{"formula": "lithium thiophosphate", "sg": "#121", "xc": "DFT (r2SCAN)", "a-axis length [Å]": 5.566, "cell parameter along the c axis [Å]": 10.09}
{"formula": "WN", "sg": "P3m1", "case": "C substituting for N, under +1.2% of biaxial strain in the (0001) plane, 1 in 18", "xc": "DFT (PBE)", "a-axis length [Å]": 2.906, "cell parameter along the c axis [Å]": 2.874, "mean distance between the dopant and its 6 nearest neighbours [Å]": 2.194, "per-atom volume change ΔV/V_0 [%]": -0.087}
{"formula": "HfZrSe2Te2", "sg": "#10", "case": "S(Te) center, 1 in 8", "xc": "r²SCAN+D3(BJ)", "a-axis length [Å]": 6.553, "b lattice parameter [Å]": 3.855, "cell parameter along the c axis [Å]": 6.662, "mean distance between the dopant and its 3 nearest neighbours [Å]": 2.541, "per-atom volume change ΔV/V_0 [%]": -1.223}
{"formula": "ThWB4", "sg": "#65", "case": "Mo(W) center, 1 in 4", "xc": "DFT (r2SCAN)", "a-axis length [Å]": 7.509, "b lattice parameter [Å]": 9.646, "cell parameter along the c axis [Å]": 3.767, "mean distance between the dopant and its 11 nearest neighbours [Å]": 2.449, "per-atom volume change ΔV/V_0 [%]": 0.010}
{"formula": "Si2CGe", "sg": "#31", "xc": "DFT (PBE)", "a-axis length [Å]": 3.341, "b lattice parameter [Å]": 6.399, "cell parameter along the c axis [Å]": 5.622}
{"formula": "SnGeSe4", "case": "sheet", "xc": "DFT (PBE)", "a-axis length [Å]": 3.747, "b lattice parameter [Å]": 6.503, "thickness t measured between outermost atomic centres [Å]": 3.140}
{"formula": "In2AlP3", "sg": "I-4m2", "case": "Ga substituting for In, 1 in 10", "xc": "DFT (PBEsol)", "a-axis length [Å]": 4.037, "cell parameter along the c axis [Å]": 17.11, "mean distance between the dopant and its 4 nearest neighbours [Å]": 2.374, "per-atom volume change ΔV/V_0 [%]": -1.524}
{"formula": "InNa3O2", "sg": "#47", "case": "Zn(In) center, 1 in 4", "xc": "DFT (r2SCAN)", "a-axis length [Å]": 3.394, "b lattice parameter [Å]": 4.376, "cell parameter along the c axis [Å]": 6.834, "mean distance between the dopant and its 2 nearest neighbours [Å]": 1.768, "per-atom volume change ΔV/V_0 [%]": -0.482}
{"formula": "In3Ga3P4As2", "sg": "#156", "case": "S(As) center (next to 4 In), 1 in 6", "xc": "DFT (PBE)", "a-axis length [Å]": 4.092, "cell parameter along the c axis [Å]": 20.35, "mean distance between the dopant and its 4 nearest neighbours [Å]": 2.630, "per-atom volume change ΔV/V_0 [%]": 0.001}
{"formula": "HgBa2CuO4", "sg": "#123", "xc": "DFT (PBEsol)", "a-axis length [Å]": 3.871, "cell parameter along the c axis [Å]": 9.626, "measured": "a = 3.86, c = 9.5 Å (Hg-1201)"}
{"formula": "In2Ga3AlAs6", "sg": "#8", "xc": "DFT (PBEsol)", "a-axis length [Å]": 13.62, "b lattice parameter [Å]": 4.101, "cell parameter along the c axis [Å]": 11.62, "density ρ [g/cm^3]": 5.179, "avg. NN distance r_NN [Å]": 2.476, "lattice angle β of the conventional cell [degrees]": 115.3}
{"formula": "HfZr2N3", "sg": "#10", "xc": "DFT (PBE)", "a-axis length [Å]": 5.614, "b lattice parameter [Å]": 3.233, "cell parameter along the c axis [Å]": 7.939}